Computed values

We ran r2SCAN+D3(BJ)-ATM on magnesium metaphosphate in P-31m, No. 162 (cell parameters taken from MgAs2O6) and found that its calculated energy gap is 4.6 eV.
When HgZn3Se4 in P-43m, No. 215 (cell parameters taken from HgZn3S4) is calculated with EV93, the calculated energy gap is 1.7 eV.